Calculations on a freestanding ZrO₂ membrane with (011) faces and 8 cation layers, derived from the polar oIII polymorph (Pca2_1) (polarization axis c, -3% applied biaxial strain, 1 OH⁻ bound to the positively poled surface and as many H⁺ to the negatively poled one per 36 Å² cell) with HSE06 on r²SCAN+rVV10 geometries (remark: not checked against measurements; it may have no barrier to the lower form; rough, as the bare film leaves this phase; only metastable) yield a reaction energy relative to the bare film per pair of charges added to the surfaces, with uptake of H₂O (negative if favorable) of -0.331 eV. With one-shot HSE06 on r²SCAN+rVV10 orbitals and geometries, we obtain for a freestanding HfO₂ membrane with (001) faces and 6 cation layers, derived from the polar oIII polymorph (Pca2_1) ([001] polar axis, fluorine replacing oxygen 2 for 1, 2 O replaced per 26 Å² on each face, face polarity from the unrelaxed cut) (remark: not checked against measurements; the film left that phase as it relaxed, and what it became depends on the search; rough, as the bare film leaves this phase) an oxygen-to-fluorine substitution energy of the bare film per O replaced by 2 F (reactant HF, byproduct H₂O, negative if favorable) of -2.383 eV. With r²SCAN+rVV10, we obtain for a freestanding Hf₀.₅Zr₀.₅O₂ membrane with (011) faces and 8 cation layers, derived from the polar oIII polymorph (Pca2_1) (polarization along the c axis, alternating Hf/Zr layers, coverage of 4 H₂O per 37 Å² on each surface) (remark: this method missed its lab check; includes the effect of the field from its faces' net charge; rough, as the bare film leaves this phase) an average adsorption energy E_ads per H₂O molecule, referenced to the clean slab (negative if favourable) of -1.162 eV.